r2SCAN predicts that the (001) facet of As12Be8GeP4Sn7 (P1) (remark: may be polar) has an E_surf of 0.95 J/m^2.
G0W0 from r²SCAN predicts that F6NO2Sb (Cmmm) (start: r²SCAN) has a G0W0-corrected r2SCAN minimum direct band gap of 9.32 eV and an E_g,dir − E_g (G0W0 on r2SCAN) of 0.06 eV.
r2SCAN predicts that the (11-20) surface of SmMo6S8 (R-3) has an electron work function of 5.21 eV.
r2SCAN predicts that NTa3Ti3 (Fd-3m) has a magnetization M of 0.00 Bohr magnetons per atom.
r²SCAN+rVV10 gives GeMgO6Te (P42nm) a calculated density of 5.79 g cm⁻³, a formation energy ΔE_cp relative to the most competing phases of 2 meV atom⁻¹ and an E_coh of 4.69 eV per atom.
r2SCAN gives CuSe3ThTl (Cmcm) a formation energy of -1.24 eV per atom.
HSE06 gives BIn7P8S8Zn8 (P1) a formation energy of -0.57 eV per atom.
the study of a defect (r²SCAN+rVV10, against HSE06's band edges) predicts that a Fe interstitial in As2Ge2Se5 (P-3m1) has a formation energy of the defect with the Fermi level at mid-gap, under growth conditions that favour it of 1.19 eV and an interstitial E_f at E_F = E_g/2 (elemental chemical potential) of 0.58 eV.
r2SCAN predicts that Ca3O12Sn4Sr (Pm) has a volume of 12.6 A^3/atom.
r2SCAN gives MnRhGe (Pnma) a shear modulus of 55 GPa and a Young modulus of 146 GPa.
r2SCAN gives BaCa6O17P4 (R-3m) a calculated VBM–CBM gap of 5.00 eV.
r²SCAN+rVV10 predicts that CdSe4TeZn4 (I-4m2) has a shear modulus of 25 GPa and a Young modulus of 65 GPa.
RPBE gives the (0001) surface of Rh3Pd2 (R-3m) an electron work function of 4.86 eV.
rev-vdW-DF2 predicts that CaI6Sn2 (R-3m) has a calculated density of 4.71 g cm⁻³ and a formation energy ΔE_cp relative to the most competing phases of 2 meV atom⁻¹.
r2SCAN predicts that O4RaSn3 (P-62c) has a volume of 20.4 A^3/atom.
Experimentally, AgSbTe2 (Fm-3m) has a formation enthalpy of -44.5 kJ/mol (298 K, EMF). r²SCAN+rVV10 gives L11 AgSbTe2 a formation energy of -0.10 eV per atom.
r²SCAN+rVV10 predicts that AsLa4S3 (I4/mmm) has a shear modulus of 45 GPa and a Young modulus of 115 GPa.
r2SCAN predicts that CuNbTi (P4/nmm) has a volume of 15.4 A^3/atom.
r2SCAN gives a neutral missing S atom in Al2S2Te (I41md) (S-rich) a defect formation enthalpy ΔH_f of 3.64 eV.
r2SCAN predicts that FeGa2Mn3 (Cm) (remark: the magnetic order is undecided) has a largest atomic magnetic moment of 3.54 μB, a J_s of 0.00 T, an absolute value of the spin polarization at E_F of 0.00 % and a ferromagnetic stabilization energy relative to the lowest competing magnetic order of -5 meV per magnetic atom.
r2SCAN predicts that BiPtZn (F-43m) has a volume of 21.4 A^3/atom.
r2SCAN predicts that the (131) facet of HgIn3Zr2 (Cmmm) has an electron work function of 4.20 eV.
HSE06 predicts that Be7FeAl8Si8N24 (P1) has a calculated VBM–CBM gap of 3.50 eV.
RPBE gives the (100) facet of CuGa (Pnma) an electron work function of 4.13 eV.
r²SCAN+rVV10 gives BiKZn (P-6m2) a magnetization M of 0.00 Bohr magnetons per atom.
RPBE gives the (301) surface of Pd3Ge (I4/mcm) an electron work function of 4.39 eV.
r2SCAN predicts that Al15Ca4 (R-3m) has a formation energy of -0.12 eV per atom.
r²SCAN+U gives the (11-20) surface of CaCoOTe (P63mc) an E_surf of 0.47 J/m^2.
r2SCAN gives HfNb3C4 (Cmmm) a volume of 11.5 A^3/atom.
r2SCAN predicts that GaLi2Ni (F-43m) has a calculated density of 4.77 g cm⁻³, a formation energy ΔE_cp relative to the most competing phases of 16 meV atom⁻¹, an E_coh of 2.92 eV per atom and a D(E_F) of 0.43 per eV per atom.
r2SCAN gives Ru3Si2W (P21/m) a magnetization M of 0.00 Bohr magnetons per atom.
HSE06 gives olivine-type GdGeNaO4 a calculated VBM–CBM gap of 5.42 eV.